r2SCAN+rVV10 gives a lone aluminum adatom at a B step on Al(111) whose edge has silver in every second site (remark: the adatom is metastable, as it's lower once it enters or rearranges the surface; the added element's arrangement is assumed) a nearest-neighbour distance to Al at the foot of the step of 2.68 Å and a Hirshfeld spin moment, absolute value, at the step's foot of 0.00 μB.